Computed values

## tetragonal LaIrGe (I4$_1$md, #109)
DFT-r2SCAN results
ρ: 9.85 g/cm³
signed distance to the hull of all other phases (positive above): 6 meV/atom
energy of cohesion: 5.92 eV per atom
DOS at E$_F$: 0.38 per eV per atom

## orthorhombic HfTa$_3$Ga$_2$ (Fmm2, #42)
DFT-r2SCAN results
ρ: 13.77 g/cm³
signed distance to the hull of all other phases (positive above): 21 meV/atom
energy of cohesion: 6.34 eV per atom
DOS at E$_F$: 0.51 per eV per atom